Crystal & System & Method & Remark & log10 of the reverse rate constant in s⁻¹ at 250 °C \\
\hline
bare W(110) & reaction Hf(NMe2)4 → C8H23HfN4* + H* (by C-H scission; Hf(NMe2)4 = tetrakis(dimethylamido)hafnium) at a full inhibitor layer of ethanethiol (bound by EtSH → C2H5S* + ½ H2; 6.1 per nm²), 1.48 nm² cell, gas at 10 Pa & transition-state theory on optB88-vdW//r2SCAN+rVV10 & not checked against measurements; other bonds change too; the inhibitors move aside, over an unknown barrier; with estimated vibrations & 9.3 \\